Simulation summary

Q: What does r²SCAN+rVV10 give for the etch step (*O)3SiF + HF(g) + H2O(g) → (*O)2SiF2 + *OH + H2O(g) (HF breaking the Si-O back bond, with H2O as the proton's relay; once the site has reacted with 1 HF) on bare α-quartz SiO2(0001) closed by siloxane bridges (1.44 nm² cell) (remark: not checked against measurements; a better way to the gas may need less)?
A: The desorption energy of the gaseous product is 0.54 eV.

Q: What does HSE06-D3(BJ)//r²SCAN+rVV10 give for the etch step (*Si)2SiI2 → the surface without it + SiI2(g) (SiI2 leaving; once the site has reacted with 1 HI) on (111)-oriented silicon in which every top surface atom carries one H atom (1.15 nm² cell) (remark: r2SCAN+rVV10 missed its lab check on desorption; the product is barely a minimum)?
A: The desorption energy of the gaseous product is 0.91 eV.